RuCo2Ag [P3m1] was studied in GGA-PBEsol, where its density of states N(E) averaged over approximately EF ± 0.2 eV equals 0.913 states/eV per atom, its mean Fermi velocity ⟨vF⟩ equals 3.236 10⁵ m/s, its degree of spin polarisation around EF equals -5.22 %, its Voigt–Reuss–Hill shear modulus equals 81.41 GPa, its Hill-averaged Young's modulus equals 216.1 GPa and its C11 equals 367.9 GPa.